Computed values

- Ho₅Ge₃C (P6₃/mcm): r2SCAN meta-GGA spectral position of the reflectivity minimum 650 nm, reflectance at the dip minimum 40 %
- Cs₂PaBr₅Cl (I4mm): r2SCAN+rVV10 DOS-weighted average of E − E_VBM over occupied Br 4p states -3.49 eV, Cl 3p electron count per atom (filled states) 5.4, DOS-weighted average of E − E_VBM over occupied Cl 3p states -4.14 eV
- TlSrYCl₆ (P3̄1c): r2SCAN+rVV10 splitting of the top two valence bands 0.33 eV
- La₂Ag₃Al (Cm): r2SCAN meta-GGA imaginary part of the dielectric constant due to interband transitions at 0.5 eV 110, imaginary part of the dielectric constant due to interband transitions at 0.75 eV 65, imaginary part of the dielectric constant due to interband transitions at 1 eV 42, imaginary part of the dielectric constant due to interband transitions at 1.25 eV 28, imaginary part of the dielectric constant due to interband transitions at 1.5 eV 21, imaginary part of the dielectric constant due to interband transitions at 2 eV 15
- RuPt (R3̄m): r2SCAN meta-GGA absorption cross section per particle volume (C_abs/V) for a small sphere immersed in water, 400 to 700 nm 6.9 μm²/μm³, absorption cross section per particle volume (C_abs/V) for a small sphere immersed in water, 700 to 1350 nm 1.6 μm²/μm³
- YMnTe₃ (P2₁/m): r2SCAN+rVV10 average Bader charge of Y 1.81 e, average Bader charge of Mn 0.96 e, average Bader charge of Te -0.92 e
- Rb2KIF6 (P-1): r2SCAN meta-GGA me* 3.10 m0
- USCl3 (Imma): r2SCAN+rVV10 conduction-band density-of-states effective mass 14 m0, effective density of states at the conduction band edge at room temperature 1.3e+21 per cm³, separation between the lowest conduction band and the next one of the same spin 0.00 eV, valence-band density-of-states effective mass 31 m0, valence band effective density of states Nv at room temperature 4.3e+21 per cm³, splitting between the top valence band and the next same-spin band 0.00 eV
- GdYO2 (P63/mmc): r2SCAN meta-GGA plasma energy 0.75 eV, root-mean-square Fermi velocity 2.30 ×10⁵ m/s, resistivity–mean free path product (ρλ) 221 ×10⁻¹⁶ Ω m², smallest principal plasma frequency 0.17 eV, maximum plasma energy ħω_p 0.91 eV, ρ0λ along the best axis 151 ×10⁻¹⁶ Ω m²
- Sn₃TeSe₂ (Immm): r2SCAN+rVV10 Re(ε) at 633 nm 6.3, imaginary part of the dielectric function at 633 nm 47
- Ba₂AlSi (Amm2): r2SCAN meta-GGA imaginary part of the dielectric constant due to interband transitions at 0.5 eV 8.9, imaginary part of the dielectric constant due to interband transitions at 0.75 eV 12, imaginary part of the dielectric constant due to interband transitions at 1 eV 13, imaginary part of the dielectric constant due to interband transitions at 1.25 eV 14, imaginary part of the dielectric constant due to interband transitions at 1.5 eV 14, imaginary part of the dielectric constant due to interband transitions at 2 eV 12
- CuZn₃W₄O₁₆ (P2): r2SCAN meta-GGA me* 4.10 m0
- BaMg4Ag (Pmma): r2SCAN meta-GGA g(EF) 0.66 per eV per atom
- Ta₂Ru₃In (P4/mmm): r2SCAN meta-GGA imaginary part of the dielectric constant due to interband transitions at 0.5 eV 35, imaginary part of the dielectric constant due to interband transitions at 0.75 eV 21, imaginary part of the dielectric constant due to interband transitions at 1 eV 15, imaginary part of the dielectric constant due to interband transitions at 1.25 eV 17, imaginary part of the dielectric constant due to interband transitions at 1.5 eV 21, imaginary part of the dielectric constant due to interband transitions at 2 eV 23
- TaVNi (Amm2): r2SCAN meta-GGA nearest-neighbour V–Ni distance 2.36 angstrom, smallest vanadium–vanadium separation d_min 2.36 angstrom, smallest nickel–nickel separation d_min 2.38 angstrom, nearest-neighbour Ta–Ni distance 2.73 angstrom
- Ni₃B (I4̄): r2SCAN meta-GGA Ni-3d N(EF) per eV per Ni atom 0.74, B-2p N(EF) per eV per B atom 0.21